DFT results

Formula & Symmetry & Case & Method & Remark & Work function φ [eV] \\
\hline
trigonal CoIr & No. 164 & (10$\bar{1}$0) surface plane, 9.2 Å film & HISS & doubtful & 5.03 \\